First-principles data

PBEsol gives Fe2Co3Sb4 (Cm) (remark: doubtful: the cell and its end members may not have kept one structure) an enthalpy of mixing ΔH_mix from the I4/m end members Fe5Sb4 and Co5Sb4 of -33.33 meV atom⁻¹.